Simulation summary

At the r2SCAN meta-GGA level, IrBi3O7 (Cmcm) shows a heat of formation of -1.14 eV per atom.

According to r2SCAN meta-GGA, ordered Hf0.5Ti0.5Ru (P4/mmm) has a heat of formation of -0.82 eV per atom.

According to r2SCAN meta-GGA, Ni3CaBaGe2 (Pmma) has a heat of formation of -0.45 eV per atom.

At the r2SCAN meta-GGA level, Ni2B (I4/mcm) shows a heat of formation of -0.29 eV per atom. Experimentally, Ni2B (I4/mcm) has a formation enthalpy of -63.8 kJ/mol (tetragonal, 298 K).

At the r2SCAN meta-GGA level, MoTi4C4 (I4/m) shows a heat of formation of -0.81 eV per atom.

At the HSE06 hybrid DFT level, Ni4TiGeO8 (R3m) shows a heat of formation of -1.86 eV per atom.

At the r2SCAN meta-GGA level, RhCa (Cmcm) shows a heat of formation of -0.35 eV per atom.

At the r2SCAN meta-GGA level, Nb2ZrC2 (C2/c) shows a heat of formation of -0.69 eV per atom.